layered Ruddlesden-Popper perovskite Ba2TiO4, monodomain I4/mmm phase under (001) epitaxial strain of 0%, referred to ideal Ruddlesden-Popper axes a ≤ b, fixed-strain response at 0 K by LDA (remark: the same calculation in r2SCAN+rVV10 missed its lab check; functionals disagree on whether it's polar) → large-signal out-of-plane permittivity over ±1 MV/cm 19.8, out-of-plane induced polarization at 1 MV/cm 1.67 μC cm⁻², out-of-plane energy storage density at 1 MV/cm 0.82 J/cm³
rutile TiO2 with 1 Mg for Ti and 1 O vacancy in 8 formula units, lowest arrangement found, (110) film at -2% biaxial strain, space group Cm, the ideal rutile cell's axes a ≤ b, single domain at 0 K and fixed strain by PBEsol (remark: the same calculation in r2SCAN+rVV10 missed its lab check; for one orientation of the dopants; the cell is polar, so this may be a frozen ferroelectric's response; undoped rutile TiO2 comes out much too soft) → large-signal out-of-plane permittivity over ±1 MV/cm 73.2, out-of-plane polarization change ΔP_⊥ under a field of 1 MV/cm applied in the stiffer sense 6.16 μC cm⁻², ESD (1 MV/cm, field normal to film, stiffer sense) 2.97 J/cm³
perovskite BaTiO3 with 6 Hf for Ti in 8 formula units, one quasi-random cell, stress-free, space group P4mm, pseudocubic axes a ≤ b ≤ c, single domain at 0 K and fixed strain by PBEsol (remark: not checked against measurements; the cell is polar, so this may be a frozen ferroelectric's response; its symmetry isn't settled) → dielectric constant along b between fields of ±1 MV/cm 77.1, electric-field-induced polarisation in the b direction under 1 MV/cm 6.74 μC cm⁻², b-axis energy storage density (ESD) at 1 MV/cm 3.20 J/cm³
rutile TiO2 with 2 Lu for Ti and 1 O vacancy in 12 formula units, lowest arrangement found, stress-free, space group Pm, the ideal rutile cell's axes a ≤ b, single domain at 0 K and fixed strain by LDA (remark: the same calculation in r2SCAN+rVV10 missed its lab check; the rutile cell can't hold a distortion that may lower it; the field probably drives it into or near another form; the cell is polar, so this may be a frozen ferroelectric's response; undoped rutile TiO2 comes out much too soft) → c-axis relative permittivity between −1 and +1 MV/cm 148, electric polarisation induced by a 1 MV/cm field in the less polarisable sense of the c axis 5.05 μC cm⁻², dielectric energy density at 1 MV/cm along the stiffer of the ±c directions 2.42 J/cm³, P_ind (1 MV/cm, c axis, softer polarity) 20.91 μC cm⁻², ESD at 1 MV/cm (along c, softer polarity) 11.77 J/cm³
perovskite-phase SrTiO3 with 2 neodymium substituted for strontium and 1 strontium vacancy for every 4 formula units, single-domain Cm phase, lowest-energy configuration sampled, clamped at its stress-free lattice, 0 K, pseudocubic axes ordered a ≤ b ≤ c by r²SCAN+rVV10 with PBEsol's Born charges and ε∞ (remark: this method missed its lab check; the cell is polar, so this may be a frozen ferroelectric's response; omits the quantum motion that keeps real SrTiO3 non-polar) → ε_r along a between E = −1 and +1 MV/cm 169, electric-field-induced polarisation in the a direction at 1 MV/cm 14.83 μC cm⁻², stored energy density at 1 MV/cm along a 5.87 J/cm³
SrTiO3 in the perovskite structure with 1 vacant Sr site and 1 vacant O site for every 4 formula units, single-domain Cm phase, lowest-energy configuration sampled, clamped at its stress-free lattice, 0 K, pseudocubic axes ordered a ≤ b ≤ c by LDA (remark: the same calculation in r2SCAN+rVV10 missed its lab check; functionals disagree on whether it's polar; the cell is polar, so this may be a frozen ferroelectric's response; omits the quantum motion that keeps real SrTiO3 non-polar) → c-axis relative permittivity between −1 and +1 MV/cm 97.5, P_c(E_c = 1 MV/cm) − P_c(0) for a field along c 8.54 μC cm⁻², stored energy density at 1 MV/cm along the c axis 2.78 J/cm³
anatase TiO2 with 2 Ga for Ti and 2 interstitial Li in 8 formula units, lowest arrangement found, stress-free, space group P-1, the ideal anatase cell's axes a ≤ b, single domain at 0 K and fixed strain by r²SCAN+rVV10 with PBEsol's Born charges and ε∞ (remark: this method missed its lab check) → ε_r along a between E = −1 and +1 MV/cm 76.6, electric-field-induced polarisation in the a direction at 1 MV/cm 6.69 μC cm⁻², stored energy density at 1 MV/cm along a 3.24 J/cm³
perovskite SrTiO3 with 1 Ga for Ti and 1 F for O in 8 formula units, lowest arrangement found, stress-free, space group Pm, pseudocubic axes a ≤ b ≤ c, single domain at 0 K and fixed strain by LDA (remark: the same calculation in r2SCAN+rVV10 missed its lab check; the cell is polar, so this may be a frozen ferroelectric's response; omits the quantum motion that keeps real SrTiO3 non-polar) → c-axis relative permittivity between −1 and +1 MV/cm 117, P_c(E_c = 1 MV/cm) − P_c(0) for a field along c 10.26 μC cm⁻², stored energy density at 1 MV/cm along the c axis 4.50 J/cm³